hexagonal YNi4B in P6/mmm, +0.5% (0001) biaxial strain | DFT (r2SCAN) | perpendicular strain ε⊥ along the (0001) normal: -0.327 %